Task: estimate the DFT-HSE06 result for substitutional germanium on the aluminum site (site 4 of 4) in Al4Ga3InN8 (P3m1) (1 out of 12).
Answer: calculated largest energy gap near the Fermi level 2.130 eV and calculated ε(lowest unoccupied) − ε(highest occupied) 0.000 eV

Q: What does DFT-HSE06 give for a neutral oxygen vacancy defect (site 6 of 8) in Na2Te3Mo3O16 (C2) (24-atom supercell, elemental reference states) (remark: doubtful: the run may have ended in a false, metastable or unconverged electronic or spin state)?
A: The formation enthalpy is 2.44 eV.

Q: What does DFT-r2SCAN give for Gd3YSc4O12 (Pm)?
A: The CBM effective mass is 2.36 mₑ.

Task: estimate the DFT-PBEsol result for Ta2Pd9Te (P4/mmm).
Answer: density of states N(E) averaged over approximately EF ± 0.4 eV 0.492 states/eV per atom

Q: What does mTASK give for a neutral zinc vacancy defect (next to 4 S) in Zn3Cd3S4Se2 (P-4m2) (24-atom supercell) (remark: doubtful: the moment doesn't fit the electron count, so bands are partly filled on this k-mesh)?
A: The calculated largest energy gap near the Fermi level is 2.792 eV and the calculated ε(lowest unoccupied) − ε(highest occupied) is 0.000 eV.

Q: What does r²SCAN+D3(BJ)-ATM give for the (010) surface of ZnInGeAs3 (Cm) (6.1 Å film)?
A: The E_vac − E_VBM is 5.12 eV.

Task: estimate the r²SCAN+rVV10 result for substitutional tin on the bismuth site in BiAgF4 (I4_1md) (1 out of 4).
Answer: total magnetization of the cell 1 μB and largest local magnetic moment (spin contribution) 0.202 μB

Task: estimate the DFT-PBEsol result for AlGa3N2As2 (P3m1).
Answer: density of states N(E) averaged over approximately EF ± 0.4 eV 0.130 states/eV per atom

Q: What does DFT-HSE06 give for a neutral Pd vacancy (5-fold site) in La2Pd3InSn4 (P-4m2) (30-atom cell, from the pure elements) (remark: doubtful: it includes the strain energy of another functional's geometry)?
A: The formation enthalpy is 1.79 eV.

Task: estimate the DFT-PBEsol result for a (001)-oriented anticotunnite Li2O surface (film 5.8 angstroms in thickness).
Answer: EA 1.13 eV

Q: What does DFT-PBEsol give for KBiSeTe (R3m)?
A: The bulk elastic modulus is 31 GPa.

Task: estimate the DFT-PBEsol result for MoCo4 (C2/m).
Answer: total magnetic moment per atom 0.69 μB/atom

Task: estimate the TM result for a (010)-oriented BiSc3S6 surface (P2_1/m) (film 5.6 angstroms in thickness).
Answer: E_vac − E_VBM 6.24 eV

Task: estimate the DFT-r2SCAN result for neutral titanium on the chromium site in CrTi4CN4 (R-3m) (40-atom supercell).
Answer: density of states N(E) averaged over approximately EF ± 0.4 eV 0.378 states/eV per atom, degree of spin polarisation around EF -4.05 %, total magnetization of the cell 5.684 μB and largest local magnetic moment (spin contribution) 2.312 μB

Q: What does MEAM (force field) give for the (110) surface of Ni3Cu (P4/mmm) (5.2 Å film)?
A: The surface energy γ is 1.75 J/m2.

Q: What does DFT-HSE06 give for a neutral Zn-on-Cd antisite (site 1 of 2) in Mg3Cd2Zn3O8 (P3m1) (64-atom cell)?
A: The calculated largest energy gap near the Fermi level is 2.219 eV and the calculated ε(lowest unoccupied) − ε(highest occupied) is 2.219 eV.

Q: What does vdW-DF2 give for a (11-20)-oriented HfZnN2 surface (P3m1) (film 8.1 angstroms in thickness) (remark: doubtful: it includes the strain energy of another functional's geometry)?
A: The surface energy γ is 1.54 J/m2.

Task: estimate the DFT-HSE06 result for VAgO3 (P1) (remark: doubtful: it relaxed to a cell whose proportions differ from the given one's by over 8%).
Answer: calculated largest energy gap near the Fermi level 3.379 eV and calculated ε(lowest unoccupied) − ε(highest occupied) 3.379 eV

Task: estimate the DFT-HSE06 result for neutral boron on the nickel site in GaNi3LaB (P-31m) (36-atom supercell).
Answer: density of states N(E) averaged over approximately EF ± 0.4 eV 0.453 states/eV per atom

Task: estimate the DFT-r2SCAN result for a (010)-oriented PdFeSb4 surface (P2_1/c) (film 12.7 angstroms in thickness).
Answer: surface energy γ 0.62 J/m2

Q: What does DFT-HSE06 give for a (10-10)-oriented Pt3GeBi5 surface (P31m) (film 22.7 angstroms in thickness)?
A: The calculated Eg is 0.00 eV.

Q: What does r²SCAN+SOC give for a (110)-oriented AlAu2Zr surface (Fm-3m) (film 4.6 angstroms in thickness)?
A: The E_vac − EF is 4.33 eV.

Q: What does TASK give for a nanosheet of PtSnS2Se2 (Cm) (1 ML) (remark: doubtful)?
A: The E_vac − E_VBM is 5.69 eV.

Task: estimate the MACE-MPA-0 (machine-learned potential) result for Re4FeSi3 (I4/mcm).
Answer: Hill-averaged shear modulus GH 100.7 GPa, E_VRH 274.3 GPa, elastic stiffness coefficient c11 512.2 GPa, elastic stiffness coefficient c12 300.8 GPa, elastic stiffness coefficient c13 224.8 GPa and elastic stiffness coefficient c33 468.5 GPa

Task: estimate the DFT-r2SCAN result for AuCoIr2La6 (R3).
Answer: lattice parameter a 7.231 Å and unit-cell edge length c 20.05 Å

Q: What does rVV10 give for a sheet of IrPt2S6 (C2/m) (1 layer)?
A: The cleavage energy Ecl is 0.50 J/m2.

Q: What does r²SCAN+D3(BJ) give for a neutral O vacancy (site 3 of 4) in MgCdZn6O8 (P3m1) (32-atom cell, from the pure elements)?
A: The formation enthalpy is 4.83 eV.

Task: estimate the DFT-HSE06 result for substitutional manganese on the aluminum site in AlB2 (P6/mmm) (1 out of 24).
Answer: density of states N(E) averaged over approximately EF ± 0.4 eV 0.111 states/eV per atom, degree of spin polarisation around EF -1.61 %, total magnetization of the cell 3.957 μB and largest local magnetic moment (spin contribution) 3.968 μB

Q: What does PET-OMat-S (machine-learned potential) give for Cu4WNb3Ti4 (I4mm)?
A: The Hill-averaged shear modulus GH is 44.19 GPa, the E_VRH is 120.3 GPa, the ω_max(Γ) of the simulation cell is 257.4 cm⁻¹, the ΔE_mix vs. P4/nmm TiWCu and P4/nmm TiNbCu is 2.083 meV/atom, the isotropic Poisson ratio (VRH) is 0.361 and the vL (polycrystal) is 5.006 km s⁻¹.

Task: estimate the PBEsol+DMFT result for a (10-10)-oriented MnCsBr3 surface (P6_3/mmc) (film 13.1 angstroms in thickness) (remark: not the ground state).
Answer: largest local d moment surviving at long times in the paramagnet 4.868 μB and maximum short-time (τ = 0) d-shell moment 4.881 μB

Q: What does r²SCAN+rVV10 give for Al8Rh7Co (Cmmm) (middle pair)?
A: The density of states N(E) averaged over approximately EF ± 0.4 eV is 0.316 states/eV per atom and the pair interaction energy (negative = attractive) is -0.014 eV.

Task: estimate the DFT-r2SCAN result for a (100)-oriented CuO surface (I4/m) (film 6.8 angstroms in thickness).
Answer: average nearest-neighbor distance ⟨dNN⟩ 1.895 Å, film thickness measured between the outermost atomic centers 5.057 Å and shortest interatomic contact 1.876 Å